Computed values

CoFe(PO$_4$)$_2$ (P1)
functional: r2SCAN+U
Pugh ratio (K/G): 3.58
longitudinal acoustic velocity: 7.23 km s⁻¹
shear wave velocity: 3.26 km s⁻¹
average sound velocity: 3.68 km s⁻¹
characteristic Debye temperature Θ: 482 K
amorphous limit of the lattice thermal conductivity: 1.5 W/mK

PdCu$_2$Ag (Cmmm)
functional: r²SCAN
remark: metallic, and in good metals electrons carry most of the heat
Pugh ratio (K/G): 3.26
longitudinal acoustic velocity: 4.54 km s⁻¹
shear wave velocity: 2.12 km s⁻¹
average sound velocity: 2.39 km s⁻¹
characteristic Debye temperature Θ: 296 K
amorphous limit of the lattice thermal conductivity: 0.85 W/mK

Pt$_9$Al$_2$Sb (P4/mmm)
functional: r²SCAN
remark: metallic, and in good metals electrons carry most of the heat
Pugh ratio (K/G): 3.14
longitudinal acoustic velocity: 4.37 km s⁻¹
shear wave velocity: 2.07 km s⁻¹
average sound velocity: 2.33 km s⁻¹
characteristic Debye temperature Θ: 279 K
amorphous limit of the lattice thermal conductivity: 0.77 W/mK

FeNi$_3$B$_2$ (Fmm2)
functional: r²SCAN
remark: metallic, and in good metals electrons carry most of the heat
Pugh ratio (K/G): 2.40
longitudinal acoustic velocity: 7.06 km s⁻¹
shear wave velocity: 3.65 km s⁻¹
average sound velocity: 4.09 km s⁻¹
characteristic Debye temperature Θ: 591 K
amorphous limit of the lattice thermal conductivity: 1.9 W/mK

LaAuSb (P6$_3$/mmc)
functional: r2SCAN+rVV10
remark: metallic, and in good metals electrons carry most of the heat
Pugh ratio (K/G): 1.92
longitudinal acoustic velocity: 3.64 km s⁻¹
shear wave velocity: 2.02 km s⁻¹
average sound velocity: 2.25 km s⁻¹
characteristic Debye temperature Θ: 224 K
amorphous limit of the lattice thermal conductivity: 0.48 W/mK

Hf4FeCu (P4/mmm)
functional: r²SCAN
remark: metallic, and in good metals electrons carry most of the heat
Pugh ratio (K/G): 2.28
longitudinal acoustic velocity: 3.93 km s⁻¹
shear wave velocity: 2.07 km s⁻¹
average sound velocity: 2.31 km s⁻¹
characteristic Debye temperature Θ: 262 K
amorphous limit of the lattice thermal conductivity: 0.65 W/mK

La$_3$ScMg$_4$ (P4/mmm)
functional: r²SCAN
remark: metallic, and in good metals electrons carry most of the heat
Pugh ratio (K/G): 1.86
longitudinal acoustic velocity: 3.91 km s⁻¹
shear wave velocity: 2.19 km s⁻¹
average sound velocity: 2.43 km s⁻¹
characteristic Debye temperature Θ: 235 K
amorphous limit of the lattice thermal conductivity: 0.48 W/mK

i-MAX Zr$_2$Cr$_4$Al$_3$C$_3$
functional: r²SCAN
remark: metallic, and in good metals electrons carry most of the heat
Pugh ratio (K/G): 1.15
longitudinal acoustic velocity: 7.66 km s⁻¹
shear wave velocity: 4.86 km s⁻¹
average sound velocity: 5.35 km s⁻¹
characteristic Debye temperature Θ: 681 K
amorphous limit of the lattice thermal conductivity: 1.8 W/mK

Zr$_3$RhO (Cmcm)
functional: r²SCAN
remark: metallic, and in good metals electrons carry most of the heat
Pugh ratio (K/G): 2.20
longitudinal acoustic velocity: 5.87 km s⁻¹
shear wave velocity: 3.12 km s⁻¹
average sound velocity: 3.49 km s⁻¹
characteristic Debye temperature Θ: 406 K
amorphous limit of the lattice thermal conductivity: 1.0 W/mK

LiCoAs (P4/nmm)
functional: r²SCAN
remark: metallic, and in good metals electrons carry most of the heat
Pugh ratio (K/G): 1.58
longitudinal acoustic velocity: 4.56 km s⁻¹
shear wave velocity: 2.67 km s⁻¹
average sound velocity: 2.96 km s⁻¹
characteristic Debye temperature Θ: 363 K
amorphous limit of the lattice thermal conductivity: 0.93 W/mK

MnAlO4 (I41md)
functional: r2SCAN+U
remark: metallic, and in good metals electrons carry most of the heat
Pugh ratio (K/G): 2.06
longitudinal acoustic velocity: 9.09 km s⁻¹
shear wave velocity: 4.94 km s⁻¹
average sound velocity: 5.51 km s⁻¹
characteristic Debye temperature Θ: 784 K
amorphous limit of the lattice thermal conductivity: 2.4 W/mK

ThNbN$_3$ (Cmcm)
functional: r²SCAN
Pugh ratio (K/G): 2.53
longitudinal acoustic velocity: 5.73 km s⁻¹
shear wave velocity: 2.92 km s⁻¹
average sound velocity: 3.27 km s⁻¹
characteristic Debye temperature Θ: 395 K
amorphous limit of the lattice thermal conductivity: 1.1 W/mK

monazite TbPO$_4$
functional: r²SCAN
Pugh ratio (K/G): 2.03
longitudinal acoustic velocity: 6.12 km s⁻¹
shear wave velocity: 3.34 km s⁻¹
average sound velocity: 3.72 km s⁻¹
characteristic Debye temperature Θ: 492 K
amorphous limit of the lattice thermal conductivity: 1.4 W/mK

Hf$_2$Ir$_3$Al$_9$ (Cmcm)
functional: r²SCAN
remark: metallic, and in good metals electrons carry most of the heat
Pugh ratio (K/G): 1.52
longitudinal acoustic velocity: 5.85 km s⁻¹
shear wave velocity: 3.46 km s⁻¹
average sound velocity: 3.83 km s⁻¹
characteristic Debye temperature Θ: 457 K
amorphous limit of the lattice thermal conductivity: 1.1 W/mK

Ru$_4$AuAl$_5$ (P4/mmm)
functional: r²SCAN
remark: metallic, and in good metals electrons carry most of the heat
Pugh ratio (K/G): 1.94
longitudinal acoustic velocity: 6.17 km s⁻¹
shear wave velocity: 3.41 km s⁻¹
average sound velocity: 3.80 km s⁻¹
characteristic Debye temperature Θ: 472 K
amorphous limit of the lattice thermal conductivity: 1.3 W/mK

Ba$_2$InO$_3$F (P4/nmm)
functional: r²SCAN
Pugh ratio (K/G): 2.38
longitudinal acoustic velocity: 4.76 km s⁻¹
shear wave velocity: 2.47 km s⁻¹
average sound velocity: 2.77 km s⁻¹
characteristic Debye temperature Θ: 318 K
amorphous limit of the lattice thermal conductivity: 0.81 W/mK